First-principles data

W4S3Se5 [No. 156], (0001) plane strained biaxially by +1%
functional: PBE+D3(BJ)
reciprocal of the direction-averaged inverse hole effective mass: 0.858 m0
strain energy: 2.871 meV per atom
⟨σ∥⟩ (tension positive): 2.487 GPa

Ti2PbBa3O9 [No. 99], at a pressure of 15 GPa
functional: WC
reciprocal of the direction-averaged inverse hole effective mass: 0.574 m0

InAlCdTe4 [No. 82]
functional: DFT-PBE
reciprocal of the direction-averaged inverse hole effective mass: 0.284 m0

Ge5Si [No. 44]
functional: mBJ
reciprocal of the direction-averaged inverse hole effective mass: 0.137 m0

SnSiO4 [No. 5]
functional: DFT-PBE
remark: doubtful
reciprocal of the direction-averaged inverse hole effective mass: 6.438 m0

Hf2ScLaO7 [No. 5]
functional: RPBE
reciprocal of the direction-averaged inverse hole effective mass: 1.671 m0

Ti2SnPb3O9 [No. 99]
functional: DFT-PBE
reciprocal of the direction-averaged inverse hole effective mass: 0.709 m0

Sn6SrN8 [No. 44]
functional: DFT-PBE
remark: doubtful
reciprocal of the direction-averaged inverse hole effective mass: 1.823 m0

ZrHf3S4Se4 [No. 156], (0001) plane strained biaxially by +1.6%
functional: DFT-PBE
reciprocal of the direction-averaged inverse hole effective mass: 0.627 m0

Al8Te3Se3S2 [No. 156]
functional: vdW-DF-cx
reciprocal of the direction-averaged inverse hole effective mass: 0.327 m0

Cd3SSe2 [No. 146], (0001) plane strained biaxially by +3%
functional: DFT-PBEsol
reciprocal of the direction-averaged inverse hole effective mass: 0.186 m0
strain energy: 11.87 meV per atom
⟨σ∥⟩ (tension positive): 2.436 GPa

Zn5CdO6 [No. 25]
functional: DFT-PBE
reciprocal of the direction-averaged inverse hole effective mass: 0.237 m0

AlIn2Sc3N6 [No. 12], +3% equibiaxial strain in (001), other strain components zero
functional: DFT (LDA)
reciprocal of the direction-averaged inverse hole effective mass: 0.604 m0

InScSiGeO7 [No. 5], C2-ordered, unlike-pair fraction 100%
functional: DFT-r2SCAN
remark: doubtful
reciprocal of the direction-averaged inverse hole effective mass: 2.224 m0

ZrHfSr2O6 [No. 123]
functional: revPBE
remark: doubtful
reciprocal of the direction-averaged inverse hole effective mass: 1.283 m0

Ba2AgSb [Fm-3m], +0.5% biaxial strain in the (110) plane
functional: DFT-PBE
remark: doubtful: the gap is so narrow that the bands may be inverted
reciprocal of the direction-averaged inverse hole effective mass: 0.215 m0